Computed values

rev-vdW-DF2//r2SCAN+rVV10 run on surface-fluorinated rutile SnO2(110) with F in terminal (4.7 nm⁻²) and bridging (4.7 nm⁻²) sites, plus 2 F in place of each of 2.3 O atoms per nm², removal of one surface atom as SnF4(g), 1.29 nm² cell (remark: not checked against measurements; a rebuilt layer, which a real surface needn't reach; an upper bound; sensitive to the slab's thickness) finished: ΔE_rem (minimum over sites found, any ligands supplied by the surface) = 1.81 eV
r2SCAN run on a-Al2O3/a-InGaZn4O7 interface with a nearby oxygen vacancy, 1.0 Å into the amorphous InGaZn4O7 from interface 1, at a site bonded to 1 Al + 2 Ga + 1 Zn, Fermi level at the VBM of amorphous InGaZn4O7, against O2 molecules (remark: one site in one model; not converged with the cell's size; not checked against measurements) finished: formation energy, charge state +1 = 3.50 eV, formation energy, charge state 0 = 4.62 eV
r2SCAN run on In2O3 with an amorphous structure, O atom (bonded to 4 In; 3.91 Å from the defect) at an O vacancy (charge 0; the missing O was bonded to 3 In; nearest metals In at 1.8 Å, In at 1.8 Å, In at 2.5 Å, In at 3.4 Å and In at 3.7 Å) (remark: such values missed their lab check; a learned potential made the glass) finished: electric quadrupole coupling constant C_Q of the O-17 nucleus = -1.84 MHz, η_Q = 0.64
r2SCAN molecular dynamics run on Si(100)-(2×1), with one OH and one H on each dimer, and every OH on the same side of the row, then modified (OH replaced by F: 3.4 per nm²), recoil ejection of F from the surface, kick along the outward normal to the F atom, which has 1 F-Si bond to the surface and is outermost, 1.18 nm² cell at 0 K, one trajectory after a recoil of 6.816 eV finished: atomic-sphere magnetic moment of the F at t = 6.76 fs = 0.00 μ_B, atomic-sphere magnetic moment of the F at t = 14.86 fs = 0.00 μ_B, atomic-sphere magnetic moment of the F at t = 23.86 fs = 0.00 μ_B, atomic-sphere magnetic moment of the F at t = 35.86 fs = 0.46 μ_B, atomic-sphere magnetic moment of the F at t = 50.86 fs = 0.54 μ_B, atomic-sphere magnetic moment of the F at t = 67.36 fs = 0.56 μ_B
HSE06-D3(BJ)//r2SCAN+rVV10 run on hydroxylated monoclinic-phase ZrO2 (001), bridging OH site density 7.5 per nm², reaction O-Hf(NMe2)3* + H2O → O-Hf(NMe2)2(OH)* + HNMe2 (co-reactant's ligand exchange; following O-H* + Hf(NMe2)4 → O-Hf(NMe2)3* + HNMe2; the grafted Hf is bonded to two O and one OH of the surface), 1.07 nm² cell (remark: r2SCAN+rVV10 missed its lab check on barriers) finished: energy barrier measured from an intermediate = 0.30 eV, transition state energy with respect to the isolated reactants = -0.81 eV, backward barrier from an intermediate = 0.47 eV, E_a,overall incl. desorption (largest energy increase from any state to a later one) = 1.08 eV
r2SCAN run on Sr-doped m-ZrO2 (P21/c), 3.12 cat% Sr, with 1.56% compensating O vacancies, clamped to the polar phase's (001) plane at -1% biaxial strain, in its own lowest orientation, one quasi-random Zr31SrO63 cell (remark: not checked against measurements) finished: film energy relative to the polar orthorhombic phase (Pca2_1) film = -28.6 meV per formula unit
r2SCAN ΔSCF run on diamond (C), O substitutional adjacent to an O substitutional, charge -2, atom: C with 1 O at 1.36 Å and 3 C at 1.51 to 1.58 Å, 1.4 Å from the defect (remark: such values missed their lab check) finished: change in carbon 1s binding energy from its perfect-crystal value = -0.18 eV, C 1s initial-state CLS vs. defect-free bulk = -0.28 eV, ΔE_B(C 1s) due to final-state effects (vs. the pristine host) = 0.10 eV
transition-state theory on r2SCAN+rVV10 run on W (110), bare, methoxo(methyl)bis(methylcyclopentadienyl)hafnium adsorbed on a full inhibitor layer of (dimethylamino)trimethylsilane (bound by SiMe3(NMe2) → SiC5H14N* + ½ H2; 2.0 per nm²), less one molecule per cell,, 1.48 nm² cell (remark: not checked against measurements; with estimated vibrations) finished: Arrhenius activation energy for molecular desorption (250 °C) = 2.13 eV, log10 of the prefactor of molecular desorption in s⁻¹ at 250 °C = 22.1, common logarithm of k_des in s⁻¹ for the molecularly adsorbed species leaving intact at 150 °C = -3.3, common logarithm of k_des in s⁻¹ for the molecularly adsorbed species leaving intact at 250 °C = 1.6, common logarithm of k_des in s⁻¹ for the molecularly adsorbed species leaving intact at 350 °C = 4.9
HSE06 run on Hf1 O4 Si1 (space group I41/amd, No. 141), Al incorporated on the Si sublattice, charge 0, spin 1/2, about Cs symmetry, nucleus: Si with 4 O at 1.62 to 1.64 Å, 3.95 Å from the atom with the most spin (remark: a lower, rearranged state exists; the isotropic part lacks core polarization) finished: smallest-magnitude principal value of the ²⁹Si hyperfine tensor = 0.81 MHz, ²⁹Si hyperfine parameter A_2 (principal values ordered by magnitude) = 1.39 MHz, largest-magnitude principal component of A(²⁹Si) = 1.46 MHz
PBEsol (partly with r2SCAN force constants) + T-matrix and Boltzmann transport run on 4H-SiC, Fe interstitial, 4H polytype, neutral, 2 unpaired electrons, 1e20 defects/cm³, 300 K, relaxation-time approximation (remark: the same calculation in r2SCAN missed its lab check; leaves out scattering by the defect's spin or reorientation; from a small supercell, whose images affect the defect strongly; rough, as its distortion may be an artifact of one k-point) finished: 50% accumulation frequency of the lattice thermal conductivity = 2.3 THz, phonon mean free path at 50% cumulative thermal conductivity = 1700 nm
PBEsol + transition-state theory with r2SCAN vibrations run on V_Si on the Rh/Si-terminated (010) surface of MnP-type RhSi, ideal cut (remark: the same calculation in r2SCAN missed its lab check on pure metals' adatoms; a lower path may exist) finished: log10 of the surface-defect hopping diffusivity in cm²/s at 300 °C, transverse to [100] = -13.7, log10 [δ_sD_s (cm³/s)] across [100], 100 °C, stoichiometric compound = -39.3, log10 [δ_sD_s (cm³/s)] across [100], 300 °C, stoichiometric compound = -28.6, log10 [δ_sD_s (cm³/s)] across [100], 400 °C, stoichiometric compound = -25.6
r2SCAN+rVV10 run on 2-atom platinum cluster supported on the bare (10-10) surface of wurtzite ZnO, lowest flat-lying form finished: minimum Pt–Pt distance within the cluster = 2.47 angstrom, shortest distance to a surface O atom = 2.04 angstrom, total Bader charge of the cluster = -0.03 e, m_s of the cluster (Hirshfeld, net) = 1.7 μ_B, adhesion energy relative to the free cluster frozen in its supported geometry (positive = bound) = 3.99 eV